Compound	Symmetry	System	Functional	Remark	Result
intermetallic VCo₃	Pm3̄m	+0.8% equibiaxial strain in (001)	DFT (r2SCAN)	-	density 8.918 g/cm³; mean distance to the nearest neighbour 2.460 Å; shortest distance from V to its first shell of neighbours 2.460 Å; longest distance from V to its first shell of neighbours 2.478 Å; strain normal to the (001) plane -0.718 %
RuPdNi₂B₂ (ruthenium palladium nickel boride)	Fmm2	-0.8% equibiaxial strain in (010)	DFT (r2SCAN)	-	longest distance from Pd to its first shell of neighbours 2.827 Å; strain normal to the (010) plane 0.707 %
C₂₀H₈S₂	P2₁/c	-	DFT-LDA	doubtful	hole mass (harmonic mean over directions) 2.742 m_e
palmierite-type Ba₃Nb₂O₈	-	(0001) biaxial strain, ε∥ = +1%, ε⊥ = 0	DFT (r2SCAN)	-	energy relative to the unstrained cell 1.076 meV/atom; mean in-plane stress, positive in tension 1.349 GPa